Simulation summary

h-boron nitride (space group #194), Ir-for-B substitution by HSE (remark: spin-orbit coupling matters here, and is left out; less sure for a partly filled d or f shell; the host's gap may be too narrow) => donor level (+1/0) above Ev 1.56 eV, donor level (+1/0) below Ec 3.96 eV, acceptor level (0/-1) above Ev 3.80 eV, acceptor level (0/-1) below Ec 1.72 eV, double acceptor level (-1/-2) above Ev 4.42 eV, double acceptor level (-1/-2) below Ec 1.10 eV